First-principles data

When GaAlAsP (I212121) is calculated with LDA, the shear modulus (Hill average) is 46.14 GPa, the Young's modulus (Hill average) is 116.9 GPa, the Poisson's ratio (Hill average) is 0.267, the Vickers hardness (empirical estimate) is 6.967 GPa, the longitudinal speed of sound in a polycrystal is 6.042 km/s and the transverse speed of sound in a polycrystal is 3.408 km/s. When Ni at the Mn position (Ni_Mn) in rutile MnF₂ (1 in every 8 substituted) is calculated with LAK, the net spin moment of the cell is 3 μB and the largest spin moment on one atom is 4.604 μB. We ran optB88-vdW on a half-Heusler BiPtLu(110) slab (F-43m) (4.7 Å thin film) (remark: doubtful) and found that its density of states within about 0.2 eV of the Fermi level is 0.183 states/eV per atom. We ran HSE06@PBE on In₂SeS (Pmn2₁) and found that its computed band gap is 1.90 eV. When Ga at the Al position (Ga_Al) in AlRh₃ (P6₃/mmc) (1 in every 6 substituted) is calculated with LDA, the density of states within about 0.4 eV of the Fermi level is 0.939 states/eV per atom. When a ZnSiN₂(11-20) slab (R-3m) (4.2 Å thin film) is calculated with PBEsol, the work function is 4.51 eV. We ran r²SCAN on an AuRbI₃(100) slab (C2/m) (5.9 Å thin film) and found that its mean distance to the nearest neighbour is 2.838 Å, its distance between the film's outermost nuclei is 5.193 Å and its shortest distance between two atoms is 2.600 Å. We ran PBEsol on a neutral interstitial F atom (Fᵢ) in ZnMgO₂ (P4/mmm) (supercell size: 32 atoms, reference: pure elements) and found that its formation energy is 1.98 eV. We ran LDA on Re at the W position (Re_W) in a sheet of WTe₂ (1 in every 12 substituted) (remark: doubtful: it includes the strain energy of another functional's geometry) and found that its substitution energy is 0.99 eV. When an Al₂In₃As₂Sb₃(100) slab (Imm2) (6.7 Å thin film) is calculated with PET-MAD-S 1.6 (machine-learned potential), the surface energy is 0.59 J/m². We ran PBE on a Ga₅P₂As₃(11-20) slab (R3m) (8.0 Å thin film) and found that its surface energy is 0.60 J/m². We ran HSE06 on the (100) surface of In2GaSb3 (Imm2) (4.5 Å film) and found that its electron affinity is 3.55 eV. We ran vdW-DF on a 2D slab of SnCuO₂ (P4mm) (2-layer slab) (remark: doubtful) and found that its density of states within about 0.2 eV of the Fermi level is 0.323 states/eV per atom. When epsilon-HfH2 (I4/mmm) is calculated with r²SCAN+rVV10, the density of states within about 0.4 eV of the Fermi level is 0.186 states/eV per atom. We ran TPSS on Al at the Si position (Al_Si) in zinc-blende SiC (1 in every 27 substituted) (remark: doubtful: the moment doesn't fit the electron count, so bands are partly filled on this k-mesh) and found that its net spin moment of the cell is 0.778 μB and its largest spin moment on one atom is 0.040 μB. When the (0001) surface of Mn3Sn (P63/mmc) (4.3 Å film) is calculated with LDA (remark: doubtful: it includes the strain energy of another functional's geometry), the surface energy is 1.78 J/m². When Al₄CuPt (I422) is calculated with LDA, the lattice constant a is 6.044 Å, the lattice constant c is 4.903 Å, the density is 6.798 g/cm³, the mean distance to the nearest neighbour is 2.544 Å and the shortest distance between two atoms is 2.451 Å. When ScCuAsCl (R3m) is calculated with PET-OMat-S (machine-learned potential) (remark: doubtful: it includes the strain energy of another functional's geometry), the formation energy is -0.76 eV per atom. We ran r²SCAN on Sc at the Zr position (Sc_Zr) in Mo₂Zr (I4₁/amd) (doped with 25% scandium and biaxially strained by -0.8% in the (001) plane) and found that its density of states within about 0.4 eV of the Fermi level is 0.658 states/eV per atom. We ran HSE06+D3(BJ) on Al substituting for Ge in β-Ge3N4 (P63/m) (1 in 12) and found that its computed widest gap near the Fermi level is 2.478 eV, its computed gap between filled and empty levels is 0.000 eV, its net spin moment of the cell is 1 μB and its largest spin moment on one atom is 0.225 μB. When a GaInPt(110) slab (F-43m) (8.7 Å thin film) is calculated with PBEsol, the work function is 4.43 eV. When the (010) surface of CaAg (Cmcm) (5.7 Å film) is calculated with LDA (remark: doubtful), the surface energy is 0.77 J/m². When Cd₁₂Se₉Te₂S (Cm) is calculated with PET-OMat-S (machine-learned potential), the volume is 30.6 Å³ per atom. When a hexagonal Y₂O₃(11-20) slab (P-3m1) (3.7 Å thin film) is calculated with PBE, the ionization potential is 4.60 eV.